monoclinic Co$_{3}$NiF$_{4}$Br$_{4}$ (Cm, No. 8) by r2SCAN+rVV10 -> maximum zone-centre phonon frequency ω$_{max}$ of the modelled cell 390.0 cm^-1, maximum local spin moment 2.609 μB, E$_{mix}$ (ref. CoFBr and NiFBr, both P21/m) 2.309 meV atom⁻¹